{"formula": "FeTeCl7", "sg": "P1, #1", "case": "at 8 GPa", "xc": "DFT (LDA)", "magnetization M [μB per atom]": 0.56}
{"formula": "NbCo", "sg": "Pm-3m, #221", "case": "on the lattice of CoV", "xc": "DFT (PBEsol)", "magnetization M [μB per atom]": 0.00}
{"formula": "Co3RuGe3Si", "sg": "R3, #146", "xc": "MGGAC", "magnetization M [μB per atom]": 0.38}
{"formula": "Sn2Al3MnY3", "sg": "P-62m, #189", "xc": "DFT (r2SCAN)", "magnetization M [μB per atom]": 0.32}
{"formula": "Cu2Fe", "sg": "P2_1/m, #11", "xc": "DFT (PBEsol)", "remark": "not the ground state", "magnetization M [μB per atom]": 0.00}
{"formula": "NiCr5Se8", "sg": "P2/m, #10", "xc": "DFT (r2SCAN)", "magnetization M [μB per atom]": 1.26}
{"formula": "Ni7Co2Fe3", "sg": "C2, #5", "case": "+1% biaxial strain in the (001) plane", "xc": "hybrid DFT (HSE06)", "magnetization M [μB per atom]": 1.55}
{"formula": "CsCl-type AuTi", "xc": "DFT (PBEsol)", "remark": "doubtful", "magnetization M [μB per atom]": 0.44}